r²SCAN predicts that NaLiReCl6 (P-31c) has an electric field gradient (EFG) Vzz at sodium nuclei of -0.192 ×10²¹ V/m², a Na-site field-gradient asymmetry parameter of 0.01, a Na quadrupolar coupling constant CQ (absolute value) of 0.482 MHz, a highest nuclear quadrupole resonance frequency of sodium of 0.241 MHz, an electric field gradient (EFG) Vzz at lithium nuclei of 0.012 ×10²¹ V/m² and a Li-site field-gradient asymmetry parameter of 0.03. r2SCAN+rVV10 gives MoSe6Te2W3 (#187) an electric field gradient (EFG) Vzz at molybdenum nuclei of -2.95 ×10²¹ V/m², a Mo-site field-gradient asymmetry parameter of 0.00, a Mo quadrupolar coupling constant CQ (absolute value) of 1.57 MHz, a highest nuclear quadrupole resonance frequency of molybdenum of 0.471 MHz, an electric field gradient (EFG) Vzz at tellurium nuclei of -19.4 ×10²¹ V/m² and a Te-site field-gradient asymmetry parameter of 0.00. r²SCAN gives B6LaNi12 (#36) an electric field gradient (EFG) Vzz at lanthanum nuclei of -4.96 ×10²¹ V/m², a La-site field-gradient asymmetry parameter of 0.59, a La quadrupolar coupling constant CQ (absolute value) of 24.7 MHz and a highest nuclear quadrupole resonance frequency of lanthanum of 5.11 MHz. r²SCAN predicts that B2Fe5GeNb2 (#127) has an electric field gradient (EFG) Vzz at niobium nuclei of 6.75 ×10²¹ V/m², a Nb-site field-gradient asymmetry parameter of 0.27, a Nb quadrupolar coupling constant CQ (absolute value) of 52.2 MHz, a highest nuclear quadrupole resonance frequency of niobium of 8.65 MHz, an electric field gradient (EFG) Vzz at germanium nuclei of 3.27 ×10²¹ V/m² and a Ge-site field-gradient asymmetry parameter of 0.15.